Q: What does r2SCAN give for LiInGeO4 (Pnma)?
A: The elastic modulus c11 is 184 GPa, the elastic modulus c12 is 67.0 GPa, the elastic modulus c13 is 60.6 GPa, the elastic modulus c22 is 186 GPa, the elastic modulus c23 is 51.3 GPa and the elastic modulus c33 is 204 GPa.

Task: estimate the r2SCAN+rVV10 result for MoTeS (R3m).
Answer: elastic modulus c11 175 GPa, elastic modulus c12 43.3 GPa, elastic modulus c13 16.5 GPa, elastic modulus c33 50.2 GPa, elastic modulus c44 16.0 GPa and elastic modulus c14 3.6 GPa